La2Co2I in No. 187 was studied in PBEsol, where its density equals 7.186 g/cm³, its mean distance to the nearest neighbour equals 2.786 Å, its lattice constant a equals 3.971 Å, its lattice constant c equals 8.841 Å and its mean distance from the Co site to its 3 nearest neighbours equals 2.293 Å.

Within PBE, BaMnS3 in No. 194 is found to have a density of 4.267 g/cm³, a mean distance to the nearest neighbour of 2.551 Å, a lattice constant a of 6.733 Å, a lattice constant c of 5.717 Å and a mean distance from the Ba site to its 12 nearest neighbours of 3.436 Å.

PdTe2 (palladium ditelluride) in No. 164 was studied in rev-vdW-DF2, where its density equals 8.091 g/cm³, its mean distance to the nearest neighbour equals 2.725 Å, its lattice constant a equals 4.071 Å, its lattice constant c equals 5.170 Å and its mean distance from the Pd site to its 6 nearest neighbours equals 2.725 Å. When it is measured, the density is 8.29 g/cm³ (CdI2 type, polycrystal) and a = 4.04, c = 5.11 Å (hexagonal).

Within PBE+D3(BJ), Nb2SeTe3 in No. 156 is found to have a density of 7.339 g/cm³, a mean distance to the nearest neighbour of 2.723 Å, a lattice constant a of 3.562 Å, a lattice constant c of 13.34 Å and a mean distance from the Nb site to its 6 nearest neighbours of 2.741 Å.

SbF3 (Swarts reagent) in No. 221 was studied in PBE, where its density equals 3.428 g/cm³, its mean distance to the nearest neighbour equals 2.212 Å, its lattice constant a equals 4.424 Å and its mean distance from the Sb site to its 6 nearest neighbours equals 2.212 Å. In the lab, SbF3 (Ama2) shows a density of 4.38 g/cm³ (288 to 298 K).

Hf2VNbN4 in P-6m2 was studied in r2SCAN, where its density equals 10.92 g/cm³, its mean distance to the nearest neighbour equals 2.181 Å, its lattice constant a equals 3.000 Å, its lattice constant c equals 10.86 Å and its mean distance from the V site to its 6 nearest neighbours equals 2.133 Å.

Within LDA, Ba2AsSbS6 in No. 225 is found to have a density of 4.704 g/cm³, a mean distance to the nearest neighbour of 2.621 Å, a lattice constant a of 9.786 Å and a mean distance from the As site to its 6 nearest neighbours of 2.400 Å.

Mg2PCl in No. 156 was studied in PBE, where its density equals 2.169 g/cm³, its mean distance to the nearest neighbour equals 2.514 Å, its lattice constant a equals 3.951 Å, its lattice constant c equals 6.514 Å and its mean distance from the Cl site to its 4 nearest neighbours equals 2.742 Å.

cubic boron antimonide was studied in PBE, where its density equals 6.000 g/cm³, its mean distance to the nearest neighbour equals 2.284 Å, its lattice constant a equals 5.275 Å and its mean distance from the B site to its 4 nearest neighbours equals 2.284 Å.

Within PBEsol, KS3Cl in No. 160 is found to have a density of 2.029 g/cm³, a mean distance to the nearest neighbour of 2.444 Å, a lattice constant a of 7.165 Å, a lattice constant c of 9.429 Å and a mean distance from the S site to its first shell of neighbours of 2.111 Å.

Within PBE, NiZn in No. 166 (started as C2/m) is found to have a density of 8.431 g/cm³, a mean distance to the nearest neighbour of 2.532 Å, a lattice constant a of 2.642 Å, a lattice constant c of 12.12 Å and a shortest distance from Ni to another atom of 2.532 Å.

AuCuNiSn in No. 25 was studied in PBEsol, where its density equals 12.14 g/cm³, its mean distance to the nearest neighbour equals 2.633 Å, its lattice constant a equals 4.330 Å, its lattice constant b equals 5.491 Å, its lattice constant c equals 5.036 Å and its mean distance from the Au site to its 12 nearest neighbours equals 2.792 Å.